DFT results

r²SCAN predicts that Na substituting for Ca in BaCaTe4 (P4/nbm) (1 in 8) has a lattice constant a of 7.022 Å, a lattice constant c of 8.616 Å, a mean distance from the doped site to its 8 nearest neighbours of 3.391 Å and a change in volume per atom of 0.093 %.

GGA-PBEsol gives monoclinic Ta2NbW3Al2 (C2, no. 5) a density of states within about 0.4 eV of the Fermi level of 0.898 states/eV per atom and an energy of mixing from Ta3W3Al2 and Nb3W3Al2 in the R32 structure of -0.200 meV/atom.

r²SCAN gives monoclinic Mg3La2Co2 (C2/m, no. 12) a net moment of 0.23 μB/atom.

LDA gives the (100) surface of marcasite-type NiSe2 (Pnnm) (12.1 Å film) (remark: doubtful: it includes the strain energy of another functional's geometry) a surface energy of 0.98 J/m2.